Computed values

Q: What does DFT (PBE) give for neutral interstitial oxygen in tetragonal WSi<sub>2</sub> (biaxially strained by -2.4% in the (001) plane, cell of 27 atoms)?
A: The electronic DOS in a window of about ±0.4 eV centered on the Fermi energy is 0.206 states/eV per atom.

Q: What does DFT (PBEsol) give for substitutional nitrogen on the carbon site (next to 5 Hf and 1 Ti) in TiHf<sub>2</sub>C<sub>3</sub> (I4/mmm, No. 139) (on 1 of 15 sublattice sites)?
A: The electronic DOS in a window of about ±0.4 eV centered on the Fermi energy is 0.166 states/eV per atom.

Task: estimate the DFT (LDA) result for the (100) In<sub>4</sub>K surface (I4/mmm, No. 139) (film 9.9 angstroms in thickness) (remark: doubtful: it includes the strain energy of another functional's geometry).
Answer: specific surface energy 0.6 J/m2

Q: What does DFT (LDA) give for the (010) AlAu surface (P2<sub>1</sub>/m, No. 11) (film 3.5 angstroms in thickness) (remark: doubtful: it includes the strain energy of another functional's geometry)?
A: The specific surface energy is 1.1 J/m2.